DFT results

At the LDA level, Ge substituting for V in VCo3 [Pm-3m] (1 in 8) shows a density of electronic states g(E) within roughly 0.4 eV on either side of the Fermi level of 1.032 states/eV per atom. At the vdW-DF-cx level, Ta₂WVS₈ [Pmm2] shows a density of electronic states g(E) within roughly 0.4 eV on either side of the Fermi level of 0.476 states/eV per atom, a spin polarisation near the Fermi level of -7.45 % and a max. atomic spin moment m_s of 0.893 μ_B. At the HSE06 level, Mo₃RuCo₂Si₃ [P3m1] shows a density of electronic states g(E) within roughly 0.4 eV on either side of the Fermi level of 0.372 states/eV per atom. At the r²SCAN+D3(BJ) level, Ti₃Bi [C2] shows a density of electronic states g(E) within roughly 0.4 eV on either side of the Fermi level of 0.961 states/eV per atom.